Task: estimate the PET-MAD-S 1.6 (machine-learned potential) result for VTaGe4 [No. 12] (at 5 GPa).
Answer: lowest zone-center optical phonon frequency (negative if imaginary) 133.0 cm^-1

Q: What does DFT (PBEsol) give for AlVO4 (aluminum orthovanadate) [No. 216]?
A: The lowest zone-center optical phonon frequency (negative if imaginary) is 18.28 cm^-1, the mean clamped-ion dielectric constant is 2.567, the n∞ (orientational average) is 1.602 and the birefringence n∥ − n⊥ relative to the optic axis is 0.000.

Task: estimate the vdW-DF3-opt2 result for Rb2CdF2Cl2 [No. 139].
Answer: lowest zone-center optical phonon frequency (negative if imaginary) 54.72 cm^-1

Q: What does r²SCAN+D3(BJ) give for W2Mo2S7Se [P3m1] (+1.5% biaxial strain in the (0001) plane)?
A: The lowest zone-center optical phonon frequency (negative if imaginary) is 17.66 cm^-1.

Task: estimate the hybrid DFT (HSE06) result for 15R-SiC [R3m] (-1.6% uniaxial strain along [11-20]).
Answer: lowest zone-center optical phonon frequency (negative if imaginary) 168.0 cm^-1

Task: estimate the HSE06+D3 result for Ar [Pm-3n] (remark: doubtful: the pseudopotential, basis or grid may have caused an error).
Answer: lowest zone-center optical phonon frequency (negative if imaginary) 29.90 cm^-1

Q: What does DFT (PBEsol) give for RbTlPb2Cl6 [No. 146]?
A: The lowest zone-center optical phonon frequency (negative if imaginary) is 38.72 cm^-1.

Q: What does DFT (r2SCAN) give for AgInI4 [No. 82] (at 3 GPa)?
A: The lowest zone-center optical phonon frequency (negative if imaginary) is 37.20 cm^-1, the mean clamped-ion dielectric constant is 4.995 and the n∞ (orientational average) is 2.235.